[DFT-PBEsol] tetragonal Ca₃In₂Al in P4/mmm: in-plane ρ0 × λ (⊥ c) = 12.66 10⁻¹⁶ Ω m², ρλ figure of merit for c-axis transport = 13.15 10⁻¹⁶ Ω m², Poisson's ratio (Voigt–Reuss–Hill average) = 0.260